Simulation summary

When gaseous AlCl2(OEt) (name: dichloro(ethoxo)aluminium) is calculated with binary-encounter-Bethe (BEB) theory on G0W0 levels//ωB97X-D3(BJ) (remark: this method missed its lab check), the peak total electron-impact ionization cross section is 16.5 Å².